Simulation summary

Within PBEsol, wurtzite ZnTe in P6₃mc, No. 186 is found to have a density of 5.766 g/cm³, a mean distance to the nearest neighbour of 2.622 Å, a lattice constant a of 4.272 Å, a lattice constant c of 7.033 Å and a mean distance from the Zn site to its 4 nearest neighbours of 2.623 Å. In experiments on it, a = 4.31, c = 7.09 Å (wurtzite, 298 K). In experiments on ZnTe (F-43m), the density is 5.636 g/cm³ (300 K).

Within AM05, gamma-Ge₃N₄ is found to have a calculated smallest direct gap of 2.097 eV.

Within LDA+U, BaCuO2 in Pmma (remark: doubtful: it includes the strain energy of another functional's geometry) is found to have an energy relative to the Cmcm structure of 70.07 meV/atom.

Within PBE, SiO2 in P6222 (-0.8% biaxial strain in the (11-20) plane) is found to have a lattice constant a of 5.087 Å, a lattice constant c of 5.543 Å, a density of 2.390 g/cm³, a mean distance to the nearest neighbour of 1.620 Å, a shortest distance from Si to its first shell of neighbours of 1.619 Å and a longest distance from Si to its first shell of neighbours of 1.622 Å. Experiment gives unstrained SiO2 (β-quartz (high temperature), P6222) a = 4.999, c = 5.457 Å (high-temperature phase). Experiment gives unstrained SiO2 (β-quartz, P6222) a density of 2.53 g/cm³ (high-temperature form).